formula & space group & system & theory & remark & electron affinity [eV] \\
\hline
Pt2Hf2S3Se5 & - & neutral vacancy on the Se sublattice (V_Se) (site 3 of 3) in a sheet, 36-atom cell & DFT-LDA & doubtful & 5.57 \\
AgScTe2 & P-42_1m & (101) surface, 15.1 Å film & r²SCAN & - & 4.34 \\
GaInN2 & - & film with its surfaces parallel to the (100) planes, about 8 Å thick ({11-20} on the underlying hexagonal axes), with Y for the outermost In & HSE & - & 2.34 \\
Ag2CaLi2As2 & R-3m & (10-11) surface, 7.5 Å film & HISS & - & 2.81 \\
indium sulphide (In2S3) & R-3c & (11-20) surface, 9.9 Å film & HSE12s & - & 5.35 \\
Zn5Se2Te3 & Imm2 & (100) surface, 8.3 Å film & rMS-RPBEl & - & 3.30 \\
Ga2In3PSb4 & Imm2 & (100) surface, 8.8 Å film & GGA-PBEsol & - & 4.06 \\
Ga2TeS & - & sheet & DFT-LDA & - & 4.27 \\
Zn2HgS2Se & R3m & (11-20) surface, 7.9 Å film & vdW-DF3-opt1 & - & 4.48 \\
NbSrNO2 & I4cm & (100) surface, 11.1 Å film & r²SCAN & - & 2.93 \\
LaY2ScO6 & Cm & (010) surface, 5.6 Å film & GGA-PBEsol & - & 1.46 \\
Cs2Se & Fdd2 & (010) surface, 4.8 Å film & PBEsol+D3(BJ) & - & 1.15 \\
HfH2Se2 & C2/m & (010) surface, 11.4 Å film & GGA-PBEsol & - & 4.81 \\
AuBa2P & Fm-3m & (110) surface, 8.3 Å film & GGA-PBEsol & - & 2.69 \\
MgH2OCl2 & Pnma & (001) surface, 11.3 Å film & GGA-PBEsol & - & 2.93 \\
AgBaAsTe3 & P2_1/m & (110) surface, 3.9 Å film & TM & - & 3.53 \\
Tl2S2Te & Cmc2_1 & (110) surface, 11.9 Å film & HSE & - & 3.07 \\
CdPb3SSe3 & - & neutral antisite Pb on the Cd sublattice (Pb_Cd) in a sheet, 32-atom cell & r²SCAN & doubtful & 3.15 \\
SnGe5 & P2_1/m & (010) surface, 8.2 Å film, hydrogen-capped & MS0 & - & 3.46 \\
PtSnTiS6 & Cm & 2D sheet, 1 layer & HSE & - & 4.99 \\
Pb2SeTe & R3m & (11-20) surface, 4.3 Å film & HSEsol & - & 3.53 \\
AuLiH2 & R-3m & (11-20) surface, 7.8 Å film & GGA-PBEsol & - & 3.81 \\
AlInSe2 & P-1 & (100) surface, 14.8 Å film & GGA-PBEsol & - & 3.91 \\
Sn2NiF6 & P-3 & sheet, 1 layer & PBEsol+SOC & - & 5.05 \\